First-principles data

When Gd3Te2Se (P-3m1, no. 164) is calculated with PBEsol (remark: not the ground state), the isotropic aggregate VS is 2.014 km s⁻¹ and the ΘD (elastic) is 222.0 K.

When K2Ca2I5Br (P1) is calculated with PET-OMat-S (machine-learned potential), the isotropic aggregate VS is 1.177 km s⁻¹ and the ΘD (elastic) is 110.5 K.

When Sc2NiP (Amm2, no. 38) is calculated with HSE06, the isotropic aggregate VS is 4.084 km s⁻¹ and the ΘD (elastic) is 527.6 K.

When InGaS2 (Pmn21, no. 31) is calculated with PBEsol, the isotropic aggregate VS is 2.278 km s⁻¹ and the ΘD (elastic) is 271.2 K.